Calculated properties

| Compound | Space group | Functional | Result |
|---|---|---|---|
| cobalt nickel zinc nitride Co₂NiZnN | #123 | r2SCAN | Co 3d contribution to N(EF) in states per eV per Co atom 0.72; Ni 3d contribution to N(EF) in states per eV per Ni atom 0.34; Zn 3d contribution to N(EF) in states per eV per Zn atom 0.002; N 2p contribution to N(EF) in states per eV per N atom 0.085 |
| Ag₄ZnGa intermetallic | #62 | r2SCAN | Ag 4d contribution to N(EF) in states per eV per Ag atom 0.038; Zn 3d contribution to N(EF) in states per eV per Zn atom 0.004; Ga 4s contribution to N(EF) in states per eV per Ga atom 0.085; Ga 4p contribution to N(EF) in states per eV per Ga atom 0.37 |
| La₈NiIn₃ intermetallic | #186 | r2SCAN | La 5d contribution to N(EF) in states per eV per La atom 0.80; La 4f contribution to N(EF) in states per eV per La atom 0.094; Ni 3d contribution to N(EF) in states per eV per Ni atom 0.47; In 5s contribution to N(EF) in states per eV per In atom 0.016; In 5p contribution to N(EF) in states per eV per In atom 0.25 |
| La₂MgGa₃Al₄ intermetallic | #115 | r2SCAN | La 5d contribution to N(EF) in states per eV per La atom 1.00; La 4f contribution to N(EF) in states per eV per La atom 0.21; Ga 4s contribution to N(EF) in states per eV per Ga atom 0.15; Ga 4p contribution to N(EF) in states per eV per Ga atom 0.28; Al 3p contribution to N(EF) in states per eV per Al atom 0.30 |
| La6PtIn3 | Pnnm | r2SCAN | La 5d contribution to N(EF) in states per eV per La atom 0.89; La 4f contribution to N(EF) in states per eV per La atom 0.13; Pt 5d contribution to N(EF) in states per eV per Pt atom 0.14; In 5s contribution to N(EF) in states per eV per In atom 0.021; In 5p contribution to N(EF) in states per eV per In atom 0.64 |
| strontium cobalt oxide Sr₂CoO₄ | #59 | r2SCAN+U | Sr 4d contribution to N(EF) in states per eV per Sr atom 0.004; Co 3d contribution to N(EF) in states per eV per Co atom 0.070; O 2p contribution to N(EF) in states per eV per O atom 0.060 |
| NbV₄Ru₅ intermetallic | #123 | r2SCAN | Nb 4d contribution to N(EF) in states per eV per Nb atom 0.55; V 3d contribution to N(EF) in states per eV per V atom 1.24; Ru 4d contribution to N(EF) in states per eV per Ru atom 0.50 |
| rhodium arsenide Rh₃As₂ | #115 | r2SCAN | Rh 4d contribution to N(EF) in states per eV per Rh atom 0.54; As 4s contribution to N(EF) in states per eV per As atom 0.054; As 4p contribution to N(EF) in states per eV per As atom 0.24 |
| Fe2Al3Si3 | P21/c | r2SCAN | Fe 3d contribution to N(EF) in states per eV per Fe atom 0.49; Al 3p contribution to N(EF) in states per eV per Al atom 0.089; Si 3p contribution to N(EF) in states per eV per Si atom 0.12 |
| thallium palladium selenide Tl₂PdSe₂ | #55 | r2SCAN+rVV10 | Tl 6s contribution to N(EF) in states per eV per Tl atom 0.013; Tl 6p contribution to N(EF) in states per eV per Tl atom 0.040; Pd 4d contribution to N(EF) in states per eV per Pd atom 0.097; Se 4p contribution to N(EF) in states per eV per Se atom 0.080 |
| sodium lithium platinum oxide Na₂LiPt₂O₆ | #12 | r2SCAN | Pt 5d contribution to N(EF) in states per eV per Pt atom 1.19; O 2p contribution to N(EF) in states per eV per O atom 0.54 |
| La3Ru2Ga9 | Immm | r2SCAN | La 5d contribution to N(EF) in states per eV per La atom 0.26; La 4f contribution to N(EF) in states per eV per La atom 0.064; Ru 4d contribution to N(EF) in states per eV per Ru atom 0.53; Ga 4s contribution to N(EF) in states per eV per Ga atom 0.014; Ga 4p contribution to N(EF) in states per eV per Ga atom 0.14 |
| Y2MoCrC3 | Cm | r2SCAN | Y 4d contribution to N(EF) in states per eV per Y atom 0.36; Mo 4d contribution to N(EF) in states per eV per Mo atom 0.63; Cr 3d contribution to N(EF) in states per eV per Cr atom 1.02; C 2p contribution to N(EF) in states per eV per C atom 0.11 |
| Ta3Rh7 | C2/m | r2SCAN | Ta 5d contribution to N(EF) in states per eV per Ta atom 0.39; Rh 4d contribution to N(EF) in states per eV per Rh atom 0.68 |
| VCrMnRu intermetallic | #216 | r2SCAN | V 3d contribution to N(EF) in states per eV per V atom 0.24; Cr 3d contribution to N(EF) in states per eV per Cr atom 0.18; Mn 3d contribution to N(EF) in states per eV per Mn atom 0.088; Ru 4d contribution to N(EF) in states per eV per Ru atom 0.12 |
| EuAmZrTiO6 | F-43m | r2SCAN+U | O 2p contribution to N(EF) in states per eV per O atom 0.006 |